## Cu2IrMg3(10-10) surface in P-3m1, #164, 11.4 Å thick film
TM results
work function: 3.8 eV

## ReMoSe4 in Pmmn, #59, nanosheet, 1-layer-thick film
r2SCAN+D3(BJ) results
work function: 4.5 eV

## Al2Ta4CN(11-20) surface in P-3m1, #164, 4.5 Å thick film
HISS results
work function: 3.8 eV

## Y2ScAu in Imm2, (010) surface, 7.6 Å film
PBEsol results
work function: 3.5 eV

## YGeBi(001) surface in Cmcm, #63, 8.3 Å thick film
PBEsol results
work function: 3.7 eV

## Co2RhIr(100) surface in I-4m2, #119, 7.2 Å thick film
HSEsol results
work function: 4.6 eV

## AlB2-type YB2 in P6/mmm, (10-11) surface, 6.8 Å film
r2SCAN+D3(BJ) results
work function: 3.3 eV

## CoZrGe(001) surface in Pnma, #62, 14.3 Å thick film
SOGGA results
work function: 3.4 eV

## Al2GaAuLa(100) surface in Imm2, #44, 8.6 Å thick film
HSE06 results
work function: 4.1 eV

## Cu2AgSrSb2(10-10) surface in P-3m1, #164, 3.8 Å thick film
r2SCAN results
remark: doubtful
work function: 4.2 eV

## ZrPd2Cu in Pmmn, (100) surface, 9.1 Å film
r2SCAN+SOC results
work function: 4.3 eV

## Sn4AuPt2, thin (0001)-oriented layer, thickness ≈ 9 Å, indices referred to the ordered cell, Si substituted for the outermost Sn
MVS results
work function: 4.9 eV